First-principles data

Ba4Ag3Si20 in P-43n, No. 218 was studied in DFT (r2SCAN), where its density ρ equals 4.19 g/cm³, its energy above the lowest-energy combination of other phases equals 83 meV/atom, its cohesion energy equals 4.23 eV/atom and its density of states at the Fermi energy equals 0.35 per eV per atom.
Ti2HgO in R-3m was studied in DFT (r2SCAN), where its density ρ equals 9.15 g/cm³, its cohesion energy equals 4.55 eV/atom and its density of states at the Fermi energy equals 0.403 per eV per atom.
Co2GaBi in P4/nmm, No. 129 (NSP calculation) was studied in DFT (r2SCAN), where its density ρ equals 9.48 g/cm³, its cohesion energy equals 3.45 eV/atom and its density of states at the Fermi energy equals 0.55 per eV per atom.
Within r2SCAN+rVV10, W3TeSe5 in P-62m, No. 189 is found to have a density ρ of 9.19 g/cm³, an energy above the lowest-energy combination of other phases of 15 meV/atom and a cohesion energy of 5.09 eV/atom.
UO2(ClO4)2 in P-1, No. 2 was studied in r2SCAN+rVV10, where its density ρ equals 4.29 g/cm³, its energy above the lowest-energy combination of other phases equals 122 meV/atom and its cohesion energy equals 3.80 eV/atom.
ZrSnGe in Cmcm, No. 63 was studied in DFT (r2SCAN), where its density ρ equals 7.59 g/cm³, its energy above the lowest-energy combination of other phases equals 99 meV/atom, its cohesion energy equals 4.76 eV/atom and its density of states at the Fermi energy equals 0.25 per eV per atom.
Within DFT (r2SCAN), Cs2Li2CuGaS4 in Ibam, No. 72 is found to have a density ρ of 3.86 g/cm³, an energy above the lowest-energy combination of other phases of 17 meV/atom and a cohesion energy of 3.54 eV/atom.
TeSe in P1, No. 1 was studied in r2SCAN+rVV10, where its density ρ equals 5.69 g/cm³, its energy above the lowest-energy combination of other phases equals 2 meV/atom and its cohesion energy equals 2.62 eV/atom.
Within DFT (r2SCAN), MgVRuIr in Pmma, No. 51 is found to have a density ρ of 10.85 g/cm³, a cohesion energy of 5.39 eV/atom and a density of states at the Fermi energy of 0.216 per eV per atom.
PdInSb in F-43m, No. 216 was studied in DFT (r2SCAN), where its density ρ equals 8.40 g/cm³, its energy above the lowest-energy combination of other phases equals 34 meV/atom, its cohesion energy equals 3.42 eV/atom and its density of states at the Fermi energy equals 0.32 per eV per atom.
Within r2SCAN+rVV10, HgS5 in P-4b2, No. 117 is found to have a density ρ of 3.42 g/cm³, an energy above the lowest-energy combination of other phases of 180 meV/atom and a cohesion energy of 2.59 eV/atom.
Within DFT (r2SCAN), Ti2AlB6 in P6/mmm, No. 191 is found to have a density ρ of 4.07 g/cm³, an energy above the lowest-energy combination of other phases of 41 meV/atom, a cohesion energy of 6.29 eV/atom and a density of states at the Fermi energy of 0.16 per eV per atom.
Within DFT (r2SCAN), Hf2Ta6N9 in P-6m2, No. 187 is found to have a density ρ of 13.12 g/cm³, a cohesion energy of 7.30 eV/atom and a density of states at the Fermi energy of 0.121 per eV per atom.
Within r2SCAN+rVV10, LiAl5Sb4Te2 in C2 is found to have a density ρ of 4.19 g/cm³, an energy above the lowest-energy combination of other phases of 62 meV/atom and a cohesion energy of 3.42 eV/atom.
LiNbO2 in P63/mmc was studied in DFT (r2SCAN), where its density ρ equals 5.75 g/cm³, its energy above the lowest-energy combination of other phases equals -116 meV/atom and its cohesion energy equals 6.03 eV/atom.
CuZn2GaTe4 in I-42m, No. 121 was studied in DFT (r2SCAN), where its density ρ equals 5.75 g/cm³, its energy above the lowest-energy combination of other phases equals 5 meV/atom and its cohesion energy equals 2.80 eV/atom.
Within r2SCAN+rVV10, TlS2 in I4/mcm, No. 140 is found to have a density ρ of 6.30 g/cm³, an energy above the lowest-energy combination of other phases of 25 meV/atom, a cohesion energy of 3.04 eV/atom and a density of states at the Fermi energy of 0.64 per eV per atom.
Mg9In2O12 in P-3m1 was studied in DFT (r2SCAN), where its density ρ equals 4.48 g/cm³, its energy above the lowest-energy combination of other phases equals 51 meV/atom and its cohesion energy equals 5.04 eV/atom.
Within r2SCAN+rVV10, Ag2ZnSiSe4 in Pc, No. 7 is found to have a density ρ of 5.45 g/cm³, an energy above the lowest-energy combination of other phases of 12 meV/atom and a cohesion energy of 3.40 eV/atom.
Within r2SCAN+rVV10, B3 CaTe (NSP calculation) is found to have a density ρ of 3.18 g/cm³ and a cohesion energy of 3.95 eV/atom. In experiments on CaTe (B1, Fm-3m), the density is 4.33 g/cm³. In experiments on CaTe (Fm-3m), the cohesive energy is 662 kJ/mol (heats of formation).
Within r2SCAN+rVV10, CsC8Te in C2/m, No. 12 is found to have a density ρ of 3.14 g/cm³, an energy above the lowest-energy combination of other phases of 69 meV/atom, a cohesion energy of 6.65 eV/atom and a density of states at the Fermi energy of 0.19 per eV per atom.
Within DFT (r2SCAN), HfZr3C3 in Pm-3m, No. 221 is found to have a density ρ of 7.94 g/cm³, an energy above the lowest-energy combination of other phases of 128 meV/atom, a cohesion energy of 7.43 eV/atom and a density of states at the Fermi energy of 0.26 per eV per atom.
Within DFT (r2SCAN), Zr9C6As4 in P-3m1, No. 164 is found to have a density ρ of 6.65 g/cm³, an energy above the lowest-energy combination of other phases of 91 meV/atom, a cohesion energy of 6.70 eV/atom and a density of states at the Fermi energy of 0.36 per eV per atom.
Mn3Pd6Bi in C2/m, No. 12 was studied in DFT (r2SCAN), where its density ρ equals 10.58 g/cm³, its energy above the lowest-energy combination of other phases equals 43 meV/atom, its cohesion energy equals 4.06 eV/atom and its density of states at the Fermi energy equals 0.25 per eV per atom.
PaGa3 in P63/mmc was studied in DFT (r2SCAN), where its density ρ equals 9.62 g/cm³, its energy above the lowest-energy combination of other phases equals 14 meV/atom, its cohesion energy equals 4.11 eV/atom and its density of states at the Fermi energy equals 0.90 per eV per atom.
Within r2SCAN+rVV10, Rb2ScCuP2 in P-4m2, No. 115 is found to have a density ρ of 3.83 g/cm³, an energy above the lowest-energy combination of other phases of 44 meV/atom and a cohesion energy of 3.64 eV/atom.
Cs2SnTe4 in P-1 was studied in r2SCAN+rVV10, where its density ρ equals 4.78 g/cm³, its energy above the lowest-energy combination of other phases equals 37 meV/atom and its cohesion energy equals 2.89 eV/atom. As measured, Cs2SnTe4 (orthorhombic) has a density of 5.04 g/cm³ (single crystal, calculated from lattice parameters, X-ray).
Ru16B16H in P-6m2, No. 187 (NSP calculation) was studied in DFT (r2SCAN), where its density ρ equals 9.16 g/cm³, its cohesion energy equals 6.27 eV/atom and its density of states at the Fermi energy equals 0.726 per eV per atom.
NiRhTe in P4/nmm, No. 129 was studied in r2SCAN+rVV10, where its density ρ equals 10.22 g/cm³, its cohesion energy equals 4.46 eV/atom and its density of states at the Fermi energy equals 0.964 per eV per atom.
V6Cr3H in P1, No. 1 (NSP calculation) was studied in DFT (r2SCAN), where its density ρ equals 6.66 g/cm³, its cohesion energy equals 4.05 eV/atom and its density of states at the Fermi energy equals 0.896 per eV per atom.
Within DFT-PBEsol, Ti7In2B12 in Fmm2 is found to have a density ρ of 5.48 g/cm³, an energy above the lowest-energy combination of other phases of 24 meV/atom and a density of states at the Fermi energy of 0.21 per eV per atom.
Y4O4NI in P-3m1, No. 164 was studied in r2SCAN+rVV10, where its density ρ equals 5.57 g/cm³, its energy above the lowest-energy combination of other phases equals 135 meV/atom and its cohesion energy equals 6.65 eV/atom.